Ir on Ge's site in diamond-cubic Ge (Fd-3m) (charge -1) was studied in GGA-PBEsol (remark: rough, as its electronic state depends on the k-points), where its radial distance R of the 4 nearest Ge atoms from Ir equals 2.35 Å.